According to r²SCAN, tetragonal zirconium oxide sulfide (remark: doubtful) has an average high-frequency dielectric constant of 9.227 and a long-wavelength refractive index n_∞ averaged over polarisation directions of 3.038.
At the PBEsol level, rock-salt AgCl (space group Fm-3m) shows an average high-frequency dielectric constant of 5.471, a long-wavelength refractive index n_∞ averaged over polarisation directions of 2.339 and a birefringence n_∥ − n_⊥ relative to the optic axis of 0.000. In experiments on AgCl (Fm-3m), the electronic permittivity is 4.01 (NaCl type) and the refractive index is 2.071 (chlorargyrite, at 589 nm).